First-principles data

ZrPtGe in F-43m, -3% (001) biaxial strain by DD-r2SCANH => calculated smallest direct gap 2.302 eV
B4P3Sb in P3m1 by PBEsol => volume 13 Å³/atom
NaLaSn2O6 in R3 by SevenNet-l3i5 (machine-learned potential) => lowest optical phonon at the zone centre (negative if imaginary) 54.24 cm⁻¹
Al4P2AsSb in R3m by PET-OMAD-S (machine-learned potential) => lowest optical phonon at the zone centre (negative if imaginary) 49.77 cm⁻¹, mean lattice thermal conductivity at 300 K 20.65 W/(m K), lattice thermal conductivity across the c axis at 300 K 26.22 W/(m K), mean lattice thermal conductivity at 300 K with a single isotope of each element 20.77 W/(m K)
ScGaAl2N4 in Pm, -1% (100) biaxial strain by PBEsol => energy relative to the unstrained cell 2.471 meV/atom, mean in-plane stress, positive in tension -3.415 GPa
Mg2Hg4Se3S3 in P1 by PET-OMat-S (machine-learned potential) => transverse speed of sound in a polycrystal 1.628 km/s, elastic Debye temperature 180.8 K
AlNiF6 in R-3 by PBEsol (remark: doubtful: two programs disagree under PBEsol) => density of states within about 0.2 eV of the Fermi level 0.810 states/eV per atom, spin polarisation near the Fermi level -86.02 %, largest spin moment on one atom 2.099 μB
CaV2PdO8 in P-3 by r²SCAN (remark: doubtful: two programs disagree under PBEsol) => birefringence (extraordinary less ordinary index) -0.253
FeCd2Ag in P4/mmm, +3% (001) biaxial strain by HSE06 (remark: doubtful) => energy relative to the unstrained cell 6.201 meV/atom, mean in-plane stress, positive in tension 2.073 GPa
Ga2Sc2BN5 in Imm2, on the lattice of Ga2Al2BN5 by PBEsol => lowest optical phonon at the zone centre (negative if imaginary) -103.3 cm⁻¹
WRuNi2 in Cmmm by SevenNet-l3i5 (machine-learned potential) => volume 13 Å³/atom
cubic BAs in F-43m, -1% uniaxial strain along [001] by WC => energy relative to the unstrained cell 1.156 meV/atom, uniaxial stress, positive in tension -2.465 GPa
LiAuC2 in P-6m2 by HSEsol => volume 16 Å³/atom
Zn3PI3 in Pm by HSE06 => calculated smallest direct gap 3.030 eV
KNaZnS2 in C2/c by r²SCAN => density 2.597 g/cm³, mean distance to the nearest neighbour 2.577 Å, lattice constant a 8.348 Å, lattice constant b 11.29 Å, lattice constant c 6.442 Å, β of the conventional cell 126.2 °
Na2CdSnS4 in I-4, [110], [001] shear strain component = +3.38% by r²SCAN => static dielectric constant 7
W3Te in Pm-3n by r2SCAN+SOC => volume 17 Å³/atom
Cs2Sr2SbAs in P4mm by HSE06 => calculated smallest direct gap 1.841 eV
La2Al2S in C2/m by PBEsol => volume 25 Å³/atom
Sc2PdCu in P4/mmm by MACE-MPA-0 (machine-learned potential) => formation energy -0.6 eV/atom
Hf3ZrTi2Au3Cu3 in Cmm2, [001] axis strained uniaxially by -1.2% by HISS => volume 17 Å³/atom
In2Ga2PAs3 in P3m1 by HISS+SOC => volume 24 Å³/atom
Ba2LaNbO6 in C2/m, [100] axis strained uniaxially by +2% by HSE06 => calculated band gap 4.6 eV
InSiTe3 in P-31m, -2.4% uniaxial strain along [1-100] by rVV10 => energy relative to the unstrained cell 3.615 meV/atom, uniaxial stress, positive in tension -1.539 GPa